AgVS2 [R3m] by PET-OMat-S (machine-learned potential) (remark: without LO-TO splitting) → highest optical phonon frequency at Γ 430 1/cm
Mg6O2RuS6 [I4/mmm, tetragonal] by PET-OMat-S (machine-learned potential) (remark: without LO-TO splitting) → highest optical phonon frequency at Γ 511 1/cm
FeIr8 intermetallic [I4/mmm, tetragonal] by PET-OMat-S (machine-learned potential) (remark: without LO-TO splitting) → highest optical phonon frequency at Γ 202 1/cm
CsCdN3O6 [R3] by GGA-PBEsol (remark: without LO-TO splitting) → highest optical phonon frequency at Γ 1384 1/cm
As3Mg3Pb2Sb3Sn [Cm, monoclinic] by GGA-PBEsol (remark: without LO-TO splitting) → highest optical phonon frequency at Γ 295 1/cm
HfFeIr2 intermetallic [P4/mmm, tetragonal] by r²SCAN (remark: doubtful: it relaxed to a cell whose proportions differ from the given one's by over 8%; without LO-TO splitting) → highest optical phonon frequency at Γ 222 1/cm
C42H24N16Te2 [P-1] by rVV10 (remark: without LO-TO splitting) → highest optical phonon frequency at Γ 3195 1/cm
teepleite (BClH4Na2O4) by GGA-PBEsol (remark: without LO-TO splitting) → highest optical phonon frequency at Γ 3527 1/cm
Ga8NAs4Sb3 [R3m] by PET-OMat-S (machine-learned potential) (remark: without LO-TO splitting) → highest optical phonon frequency at Γ 540 1/cm
ordered NaNbSe1.5Te0.5 [P3m1, trigonal] by GGA-PBEsol (remark: without LO-TO splitting) → highest optical phonon frequency at Γ 307 1/cm
magnesium aluminum titanium oxide MgAl2TiO6 [P-3m1, trigonal] by rigid-ion Morse (force field) (remark: without LO-TO splitting) → highest optical phonon frequency at Γ 945 1/cm
CaCl6KSb [P312, trigonal] by PET-OMat-S (machine-learned potential) (remark: without LO-TO splitting) → highest optical phonon frequency at Γ 242 1/cm